{"formula": "InAlSe3", "sg": "Cc", "xc": "r2SCAN+D3(BJ)", "unit cell dimension a [Å]": 3.923, "b [Å]": 20.30, "c-axis lattice parameter [Å]": 6.434}
{"formula": "intermetallic MnFe3", "sg": "P63/mmc, No. 194", "xc": "DFT-r2SCAN", "unit cell dimension a [Å]": 5.299, "c-axis lattice parameter [Å]": 4.289, "ρ [g/cm^3]": 7.084, "average nearest-neighbor distance [Å]": 2.541, "shortest interatomic distance d_min [Å]": 2.505}